formula, symmetry, case, method, remark, result, measured
magnesium germanium nitride, P3m1, "(11-20)-oriented surface, 9.7 Å film", DFT (PBE), -, IP 4.84 eV, -
cubic strontium titanium trioxide, Pm-3m, "Pb_Sr, 1 in 7", DFT (PBEsol), -, lattice parameter along the a axis 3.897 Å; mean dopant-site bond length (CN = 12) 2.777 Å; per-atom volume change ΔV/V_0 0.309 %, -
WP, P-6m2, "(11-20) surface, 9.6 Å film", revPBE, -, mean density of states in a window of roughly ±0.2 eV centred on E_F 0.716 states/eV per atom, -
ordered Ge0.375Si0.625, P3m1, "neutral V_Ge (site 2 of 3), 32-atom cell, Si-rich", DFT (PBE), doubtful: it includes the strain energy of another functional's geometry, E_f 3.28 eV, -
carborundum, P63/mmc, "(10-10)-oriented surface, 7.4 Å film", DFT-LDA, -, surface energy σ 3.57 J/m^2, "SiC (hexagonal, P63mc): mean surface energy 3 J/m²"
WSTe, R3m, "As_S, 1 in 12", PBE+D3(BJ), -, computed max. energy gap near E_F 0.409 eV; computed occupied-unoccupied gap 0.000 eV, -
Si3CGe2, I-4m2, "neutral C vacancy, 30-atom cell, from the pure elements", DFT (PBEsol), -, E_f 0.17 eV, -
TaPO5, P4/nmm, "(100)-oriented surface, 6.5 Å film", DFT (PBEsol), -, surface energy σ 1.19 J/m^2, -
alpha-trisilicon tetranitride, P31c, "neutral V_N (site 3 of 4), 28-atom cell, N-rich", PET-OMat-S (machine-learned potential), -, E_f 5.02 eV, -
CsRbSnI6, F-43m, -, DFT (PBEsol), -, B_0 12 GPa, -
vacancy-ordered double perovskite cesium hexachlorotungstate(IV), -, "(110)-oriented surface, 10.7 Å film", PET-OMat-S (machine-learned potential), -, surface energy σ 0.07 J/m^2, -
PbCdSnTe3, P3m1, "neutral V_Te (next to 3 Pb and 3 Sn), 24-atom cell", DFT (PBEsol), -, mean density of states in a window of roughly ±0.4 eV centred on E_F 0.298 states/eV per atom, -
AgCuIn2S4, I-4, "(100)-oriented surface, 8.4 Å film", DFT (PBEsol), -, IP 5.07 eV, -
MgIn3, I4/mmm, "(100)-oriented surface, 6.9 Å film", r2SCAN meta-GGA, -, mean density of states in a window of roughly ±0.2 eV centred on E_F 0.510 states/eV per atom, -
W2Se3Te, C2/m, "sheet, 1 layer", LAK, doubtful: it includes the strain energy of another functional's geometry, E_f -0.32 eV/atom, -
Cd3ZnSeTe3, R3m, "neutral Te_Zn, 32-atom cell", r2SCAN meta-GGA, -, mean outward displacement of first-shell atoms from the defect site 0.255 Å; maximum host-atom displacement 0.377 Å, -